DFT results

formula  system  functional  remark  median permeation barrier over 5 cells (highest point on the lowest-barrier path through the glass, relative to the free gas) [eV]  median Ea for diffusion (highest transition state on the easiest route through the glass vs. the most stable site, n = 5 cells) [eV]
SiO2 (amorphous)  one CO2 molecule  PBE0-D3(BJ) on r2SCAN+rVV10 geometries  not checked against measurements; a learned potential made the glass  0.74  1.13